| Compound | Symmetry | Functional | DOS(EF) [per eV per atom] |
|---|---|---|---|
| tetragonal ZrNi4As2 | P4_2/mnm | r2SCAN meta-GGA | 0.74 |
| tetragonal Mg2AgIn | P4/mmm | r2SCAN meta-GGA | 0.31 |